DFT results

r2SCAN+rVV10 run on hydroxylated bixbyite Y2O3(111) (3.1 bridging OH per nm²) with adsorbed PH3, molecularly adsorbed at 0.52 per nm² finished: net Bader charge of the adsorbate = 0.00 e, adsorption-induced vacuum level shift = -0.13 eV
r2SCAN+rVV10 run on SiMe2Cl2 adsorbed on Si(100)-(2×1), with one OH and one H on each dimer, and every OH on the same side of the row, coverage 0.85 per nm², intact finished: net Bader charge of the adsorbate = 0.02 e, adsorption-induced vacuum level shift = 0.21 eV